Calculated properties

[r²SCAN on r²SCAN+rVV10 geometries] bare Pt(111) slab, Cl atom (bonded to 3 Pt of the surface; one of 2 alike) of reacted Cl2 (split into 2 × Cl (on Pt)), coverage 0.94 per nm² (remark: other products may be lower): ground-state q_Bader(Cl) = -0.30 e, QTAIM charge of Cl in the presence of the core hole, including the hole's charge = 0.03 e, gain in QTAIM electron population of the adsorbate due to the core hole (exaggerates the charge transfer) = 0.68
[r²SCAN on r²SCAN+rVV10 geometries] pristine In0.5Ga0.5As(110), Cl atom (in ClH2Si; bonded to Si) of reacted SiH2Cl2 (split into ClH2Si (on As) and Cl (on Ga)), coverage 0.69 per nm² (remark: the alloy is an ordered stand-in; other products may be lower): ground-state q_Bader(Cl) = -0.76 e, QTAIM charge of Cl in the presence of the core hole, including the hole's charge = -0.04 e, gain in QTAIM electron population of the adsorbate due to the core hole (exaggerates the charge transfer) = 0.44
[r²SCAN on r²SCAN+rVV10 geometries] Si(111) with OH chemisorbed on all top-layer Si atoms, one per atom, Cl atom (bonded to Hf; one of 4 alike) of intact adsorbed HfCl4, coverage 0.87 per nm² (remark: an idealized termination): ground-state q_Bader(Cl) = -0.60 e, QTAIM charge of Cl in the presence of the core hole, including the hole's charge = 0.10 e, gain in QTAIM electron population of the adsorbate due to the core hole (exaggerates the charge transfer) = 0.15, highest minus lowest initial-state Cl 2p3/2 core-level shift (CLS) among like atoms = 0.26 eV
[r²SCAN on r²SCAN+rVV10 geometries] hydroxylated monoclinic HfO2 (001) facet with 7.6 μ-OH groups per nm², Cl atom (bonded to B, and to Hf of the surface) of intact adsorbed BCl3, coverage 0.95 per nm²: ground-state q_Bader(Cl) = -0.68 e, QTAIM charge of Cl in the presence of the core hole, including the hole's charge = 0.04 e, gain in QTAIM electron population of the adsorbate due to the core hole (exaggerates the charge transfer) = 0.17
[r²SCAN on r²SCAN+rVV10 geometries] bare (0001) face of beta-Si3N4, Cl atom (bonded to N of the surface) of reacted ClF3 (split into Cl (on N) and 3 × F (on Si)), coverage 0.67 per nm² (remark: the surface is metastable, as it has a lower form; other products may be lower): ground-state q_Bader(Cl) = 0.03 e
[r²SCAN on r²SCAN+rVV10 geometries] bare amorphous Al2O3, Cl atom (bonded to Zr; 3.9 Å above the adsorbate-free surface's top heavy atom) of intact adsorbed ZrCl4, coverage 0.90 per nm² (remark: one small patch, and a learned potential made the glass; at best metastable, as a reacted form is lower): ground-state q_Bader(Cl) = -0.61 e, QTAIM charge of Cl in the presence of the core hole, including the hole's charge = 0.09 e, gain in QTAIM electron population of the adsorbate due to the core hole (exaggerates the charge transfer) = 0.21
[r²SCAN on r²SCAN+rVV10 geometries] bare NiSi(010), in the setting Pnma, whose b is the shortest axis, Cl atom (bonded to W, and to Ni of the surface; one of 2 alike) of intact adsorbed WCl5, coverage 0.89 per nm² (remark: the thin slab distorts; the surface is metastable, as it has a lower form; at best metastable, as a reacted form is lower): ground-state q_Bader(Cl) = -0.55 e, QTAIM charge of Cl in the presence of the core hole, including the hole's charge = -0.03 e, gain in QTAIM electron population of the adsorbate due to the core hole (exaggerates the charge transfer) = 0.60